- NbZnGa [P4/nmm]: DFT (r2SCAN) closest Zn–Ga contact distance 2.56 Å, closest Nb–Ga contact distance 2.61 Å
- hexagonal CaRh6Sn3Si (calcium rhodium tin silicide) [P-6m2]: DFT (r2SCAN) closest Rh–Si contact distance 2.43 Å, closest Rh–Sn contact distance 2.62 Å, closest Ca–Sn contact distance 3.18 Å
- TaMo2Fe9 [R-3m]: DFT (r2SCAN) Fe–Fe nearest-neighbor distance 2.38 Å, closest Mo–Fe contact distance 2.75 Å, closest Ta–Fe contact distance 2.76 Å
- tetragonal intermetallic IrIn5 [I4/mcm]: DFT (r2SCAN) closest Ir–In contact distance 2.66 Å
- monoclinic CsCl4 (cesium chloride) [P2_1/c]: r2SCAN+rVV10 Cl–Cl nearest-neighbor distance 2.10 Å, closest Cs–Cl contact distance 3.41 Å
- Rh4AuZnGa2 [P4/mmm]: DFT (r2SCAN) closest Rh–Ga contact distance 2.59 Å, closest Rh–Zn contact distance 2.59 Å, closest Rh–Au contact distance 2.68 Å
- tetragonal Cs3HgH5 (cesium mercury hydride) [I4/mcm]: DFT (r2SCAN) closest Hg–H contact distance 1.80 Å, closest Cs–H contact distance 3.08 Å
- BaAlF5 [P21/c]: DFT (r2SCAN) closest Al–F contact distance 1.76 Å, closest Ba–F contact distance 2.60 Å
- monoclinic Ag5MnTe6 (silver manganese telluride) [C2/m]: r2SCAN+rVV10 closest Mn–Te contact distance 2.76 Å, closest Ag–Te contact distance 2.84 Å
- tetragonal intermetallic Y2Pd5In [I4mm]: DFT (r2SCAN) closest Pd–In contact distance 2.78 Å, Pd–Pd nearest-neighbor distance 2.81 Å, closest Y–Pd contact distance 2.86 Å
- orthorhombic intermetallic LaIrAl4 [Cmcm]: DFT (r2SCAN) closest Ir–Al contact distance 2.41 Å, Al–Al nearest-neighbor distance 2.64 Å, closest La–Al contact distance 3.12 Å
- monoclinic PuK2O2Cl4 [C2/m]: r2SCAN+U closest Pu–O contact distance 1.73 Å, closest Pu–Cl contact distance 2.68 Å, closest K–Cl contact distance 3.24 Å
- hexagonal intermetallic Ca2MgIn6 [P6/mmm]: DFT (r2SCAN) In–In nearest-neighbor distance 2.88 Å, closest Mg–In contact distance 3.38 Å, closest Ca–In contact distance 3.42 Å
- orthorhombic Ni2CoS4 (nickel cobalt sulfide) [Imma]: DFT (r2SCAN) closest Ni–S contact distance 2.16 Å, closest Co–S contact distance 2.24 Å
- triclinic CrN3H9Br3 [P-1]: r2SCAN+U+rVV10 closest N–H contact distance 1.02 Å, closest Cr–N contact distance 2.08 Å, closest H–Br contact distance 2.47 Å
- hexagonal intermetallic ScMgAu [P-62m]: DFT (r2SCAN) closest Mg–Au contact distance 2.69 Å, closest Sc–Au contact distance 2.95 Å